Computed values

B on the O site (B$_{\mathrm{O}}$) in ferroelectric orthorhombic hafnium oxide (on the 4a site with 3 Hf + 1 O neighbours at a mean 2.21 Å) was studied in HSE06, where its nearest-neighbour B–Hf distance, charge state -3 equals 2.11 angstrom and its displacement of B from the lattice site in charge state -3 equals 0.39 angstrom.